Simulation summary

the reaction AlH(N(CH3)2)2* → AlH(N(CH3)2)* + N(CH3)2* on Al-terminated D023-ZrAl3(110) by rev-vdW-DF2 (remark: this method puts whole depositions too far uphill) → reaction energy for separately adsorbed reactants and products -0.09 eV
the reaction Ti(NH3)CpCl* → TiCpCl* + NH3* on N/Ti-terminated TiN(100) by rev-vdW-DF2 (remark: this method puts whole depositions too far uphill) → reaction energy for separately adsorbed reactants and products -0.24 eV
formation of cyclo[CCH2CHCHCCH2CHCH]* and H* from cyclo[CCH2CH2CHCCH2CHCH]* on the Rh(100) facet by rev-vdW-DF2 (remark: not checked against measurements) → reaction energy for separately adsorbed reactants and products -0.20 eV
Ge(110) whose top-layer Ge atoms each carry one H, etch step (*Ge)(*GeH)GeCl2 + Cl2(g) → (*GeH)GeCl3 + *GeCl (Cl2 breaking the Ge-Ge back bond; once the site has reacted with 1 HCl), 1.36 nm² cell by HSE06-D3(BJ)//r2SCAN+rVV10 (remark: not checked against measurements) → energy change from the separated reactants to the product -3.38 eV
the reaction SiH2I2* → SiHI2* + H* on Si-terminated IrSi(011) (axes b < a < c) precovered with 5.1 F per nm², 1.57 nm² cell by r2SCAN+rVV10//rev-vdW-DF2 (remark: not checked against measurements; it may split as it lands) → reaction energy for separately adsorbed reactants and products -2.02 eV
SiI2* → SiI* + I* on the Mo/Si-terminated (110) surface of tetragonal MoSi2 by optB88-vdW//rev-vdW-DF2 (remark: not checked against measurements) → reaction energy for separately adsorbed reactants and products -0.27 eV
reaction Al(CH3)(Cp)* → Al(Cp)* + CH3* on Al/Ru-terminated RuAl(110) by RPBE//rev-vdW-DF2 (remark: this method puts whole depositions too far uphill; an adsorbate's ring lies on the surface, and has nearly left its metal) → reaction energy for separately adsorbed reactants and products 0.61 eV
otherwise H-covered Si(001)-2×1, reaction Ge2H5* + H* → GeH2* + GeH4(g) (elimination from an adsorbed fragment; the group's GeH3 leaves with the other site's H, and its Ge atom bonds to that site) at the two atoms of one dimer (Ge-Ge2H5 and Ge-H), 2.36 nm² cell by HSE06-D3(BJ)//r2SCAN+rVV10 with a ωB97M-V cluster correction (remark: not checked against measurements; other bonds change too) → reaction energy ΔE with the products at infinite separation 1.64 eV, ΔE_rxn to the adsorbed products, prior to product desorption 1.34 eV, energy of desorption of the volatile reaction product 0.30 eV
the reaction O2* → 2 O* on Ru(10-15) precovered with 2.2 tmm per nm², 1.35 nm² cell, tmm: trimethylenemethane by r2SCAN+rVV10//rev-vdW-DF2 (remark: not checked against measurements; the layer rearranges into a lower form than its reference; an adsorbed state may be short-lived; it may split as it lands; the search may have missed a lower arrangement of the layer) → reaction energy for separately adsorbed reactants and products -3.86 eV
reaction Hf(N(CH3)2)3N* + H* → Hf(N(CH3)2)2N* + HN(CH3)2* on Hf/N-terminated HfN(100) by RPBE//rev-vdW-DF2 (remark: this method puts whole depositions too far uphill) → reaction energy for separately adsorbed reactants and products 1.03 eV
surface reaction HCOOH_ads → COOH_ads + H_ads on Mo(110) with 7.1 × 10¹⁴ cm⁻² of preadsorbed CO, 1.12 nm² cell by rev-vdW-DF2 (remark: not checked against measurements) → reaction energy for separately adsorbed reactants and products -0.43 eV
reaction Ni(iPr-dad)* → Ni(CH3CH(CH3)NCHCHNC(CH3)CH3)* + H* on Al-terminated Ni2Al3(10-11), iPr-dad: 1,4-diisopropyl-1,4-diazabutadiene by optB88-vdW//rev-vdW-DF2 (remark: this method puts whole depositions too far uphill) → reaction energy for separately adsorbed reactants and products 0.15 eV